{"compound": "Sr3Pt4Zn4", "space_group": "Immm", "system": "neutral point defect Va_{Zn} (3-fold site), supercell of 33 atoms", "method": "GAM", "density of states within about 0.4 eV of the Fermi level [states/eV per atom]": 0.354}
{"compound": "Ba2Ag2Sn", "space_group": "C2/c", "method": "PET-MAD-S 1.6 (machine-learned potential)", "volume [Å³ per atom]": 30.9}
{"compound": "Pt5Al", "space_group": "P-62m", "system": "(10-10) face, film thickness 8.3 Å", "method": "r²SCAN+SOC", "work function [eV]": 5.32}
{"compound": "PdCo2NiGe2", "space_group": "P3m1", "system": "Fe substituting for Ni, 1 in 6", "method": "DFT-PBEsol", "remark": "doubtful", "net spin moment of the cell [μB]": 4.278}
{"compound": "Y2Co12P7", "space_group": "P-6", "system": "Sc substituting for Y (15-fold site), 1 in 4", "method": "DFT-PBEsol", "density of states within about 0.4 eV of the Fermi level [states/eV per atom]": 0.700, "spin polarisation near the Fermi level [%]": -8.39, "net spin moment of the cell [μB]": 9.309, "largest spin moment on one atom [μB]": 0.714}
{"compound": "NpAl2", "space_group": "Fd-3m", "method": "DFT-r2SCAN", "remark": "doubtful: the cells may be in different spin or electronic states, so their differences needn't come from the stated change", "density of states within about 0.4 eV of the Fermi level [states/eV per atom]": 1.075, "spin polarisation near the Fermi level [%]": 55.20, "largest spin moment on one atom [μB]": 3.935, "measured": "ordered moment = 1.6 μB (MgCu2 type, for Np)"}
{"compound": "SnSiGe2", "space_group": "Pmc2_1", "system": "(010) face, H-terminated 21.3 Å slab", "method": "DFT-HSE06", "electron affinity [eV]": 3.70}
{"compound": "VCr2", "space_group": "Cmcm", "method": "DFT-r2SCAN", "remark": "doubtful: the reference from which the result counts may be unsound", "formation energy [eV per atom]": 0.09}
{"compound": "Y3RhNi", "space_group": "P2_1/m", "system": "(110) face, film thickness 13.7 Å", "method": "DFT-PBEsol", "density of states within about 0.2 eV of the Fermi level [states/eV per atom]": 0.862}
{"compound": "SnNb2O6", "space_group": "C2/c", "system": "(001) surface, 5.6 Å film", "method": "HSE03", "remark": "doubtful: the cells may differ in a second way, such as a distortion that only some of them made, so their differences needn't come from the stated change", "ionization energy [eV]": 7.56}
{"compound": "La6RhCo", "space_group": "R-3", "method": "DFT-PBEsol", "density of states within about 0.2 eV of the Fermi level [states/eV per atom]": 1.135, "shear modulus (Hill average) [GPa]": 14.30, "Young's modulus (Hill average) [GPa]": 37.87, "elastic constant C11 [GPa]": 54.88, "elastic constant C12 [GPa]": 25.91, "elastic constant C13 [GPa]": 24.67}
{"compound": "La3CuN3", "space_group": "P4/mmm", "system": "neutral point defect Va_{La} (6-fold site), pure-element reservoirs, 28-atom supercell", "method": "DFT-PBEsol", "formation energy [eV]": 5.34}
{"compound": "SrAuBi", "space_group": "P6_3mc", "system": "(11-20) face, film thickness 7.2 Å", "method": "DFT-PBEsol", "electron affinity [eV]": 3.70}
{"compound": "InGaO2", "space_group": "R-3m", "system": "(11-20) face, film thickness 7.5 Å", "method": "DFT-HSE06", "remark": "doubtful: it includes the strain energy of another functional's geometry", "surface energy [J/m²]": 1.29}
{"compound": "NbIr8", "space_group": "I4/mmm", "method": "TM", "remark": "doubtful: it includes the strain energy of another functional's geometry", "formation energy [eV per atom]": -0.22}
{"compound": "rutile IrO2", "system": "vanadium substitutional on Ir, 1-in-8 replacement", "method": "DFT-HSE06", "remark": "doubtful: the run may have ended in a false, metastable or unconverged electronic or spin state", "net spin moment of the cell [μB]": 0.048}
{"compound": "Cu4GaP10", "space_group": "R3m", "system": "neutral point defect Cu_{i}, supercell of 30 atoms", "method": "DFT-r2SCAN", "density of states within about 0.4 eV of the Fermi level [states/eV per atom]": 0.229}
{"compound": "Nb2Al", "space_group": "I4/mcm", "system": "neutral point defect Va_{Nb}, 24-atom supercell, Nb-rich conditions", "method": "DFT-r2SCAN", "formation energy [eV]": 3.26}
{"compound": "IrAg2CuAl4", "space_group": "P3m1", "system": "(11-20) face, film thickness 4.2 Å", "method": "DFT (LDA)", "remark": "doubtful: it includes the strain energy of another functional's geometry", "surface energy [J/m²]": 1.60}
{"compound": "CoSnF6", "space_group": "R-3", "system": "(10-10) face, film thickness 6.0 Å", "method": "DFT-HSE06", "calculated band gap [eV]": 3.92}
{"compound": "Ag4Zn2Ga5", "space_group": "C2/m", "system": "(100) surface, 9.5 Å film", "method": "DFT-HSE06", "remark": "doubtful", "work function [eV]": 4.28}
{"compound": "NiAs-type BaO", "system": "(11-20) face, film thickness 15.0 Å", "method": "DFT-PBEsol", "ionization energy [eV]": 2.14, "measured": "BaO (Fm-3m): ionisation energy = 5 eV (photoemission threshold)"}
{"compound": "CrIr3", "space_group": "Pm-3m", "system": "(311) face, film thickness 4.6 Å", "method": "DFT-r2SCAN", "remark": "doubtful", "magnetic moment [μB per atom]": 0.42}
{"compound": "TaCo5Al4", "space_group": "P4/mmm", "system": "(101) face, film thickness 8.2 Å", "method": "mBEEF", "magnetic moment [μB per atom]": 0.44}
{"compound": "HfPo", "space_group": "P6_3/mmc", "method": "DFT-PBEsol", "density of states within about 0.4 eV of the Fermi level [states/eV per atom]": 0.429}
{"compound": "AgIn", "space_group": "P6/mmm", "system": "(10-10) face, film thickness 18.1 Å", "method": "DFT-r2SCAN", "work function [eV]": 4.06}
{"compound": "δ-AuSn", "system": "vanadium substitutional on Au, 1-in-16 replacement", "method": "DFT-r2SCAN", "remark": "doubtful", "density of states within about 0.4 eV of the Fermi level [states/eV per atom]": 0.362, "net spin moment of the cell [μB]": 3.597}
{"compound": "YCo2BGe", "space_group": "I4mm", "system": "(100) face, film thickness 3.7 Å", "method": "vdW-DF3-opt1", "remark": "doubtful: it includes the strain energy of another functional's geometry", "surface energy [J/m²]": 2.27}
{"compound": "YScO3", "space_group": "Pnma", "system": "point defect Re_{Sc}, 1-in-8 replacement", "method": "DFT-r2SCAN", "calculated widest gap near the Fermi level [eV]": 2.146, "calculated gap between filled and empty levels [eV]": 0.770, "measured": "YScO3 (amorphous): band gap = 6.0 eV (film)"}
{"compound": "Cd6ZnTe7", "space_group": "R3m", "system": "neutral point defect O_{i}, supercell of 42 atoms", "method": "DFT-HSE06", "calculated widest gap near the Fermi level [eV]": 1.622, "calculated gap between filled and empty levels [eV]": 1.622}
{"compound": "Pt3S3TeSe2", "space_group": "Cm", "method": "BEEF-vdW", "volume [Å³ per atom]": 23.2}
{"compound": "MnCo4Ni4", "space_group": "I4/mmm", "system": "(100) surface, 3.7 Å film", "method": "DFT-r2SCAN", "remark": "doubtful", "magnetic moment [μB per atom]": 1.66}